YMg4Zn (Pmma); r²SCAN; states at the Fermi level 0.40 per eV per atom
CaAg4In8 (I4/mmm); r²SCAN; mean interband ε2 from 800 to 2500 nm 77
CuSc6S5 (C2/m); r²SCAN; reflectance (450 nm) 33 %; reflectance (550 nm) 51 %; reflectance (633 nm) 60 %; reflectance (650 nm) 61 %
dichromium carbide (Pbcn); r²SCAN; resistivity times mean free path along worst axis 38.6 ×10⁻¹⁶ Ω m²
CsAcZnO3 (P21/m); r²SCAN; theoretical least direct gap 2.76 eV; theoretical band gap with spin-orbit coupling 2.43 eV
MgNiF4 (I41md); r²SCAN+U; field gradient Vzz (Mg) 0.62 ×10²¹ V/m²; field gradient's asymmetry (Mg) 0.29; quadrupole coupling size (Mg) 2.97 MHz; highest NQR line (Mg) 0.877 MHz; field gradient Vzz (Ni) -1.06 ×10²¹ V/m²; field gradient's asymmetry (Ni) 0.11
Ca2NiTa2O8 (C2/c); r²SCAN+U; effective density of valence states at 300 K 2.1e+20 per cm³; distance to the next valence band of its spin 0.00 eV; distance to the valence top of the other spin 0.26 eV
Ba3ZrNb5O12 (P4/nmm); r²SCAN; plasma frequency 2.58 eV; rms Fermi velocity 5.28 ×10⁵ m/s; resistivity times mean free path 39.8 ×10⁻¹⁶ Ω m²; lowest plasma frequency 0.59 eV; highest plasma frequency 3.14 eV; resistivity times mean free path along best axis 27.0 ×10⁻¹⁶ Ω m²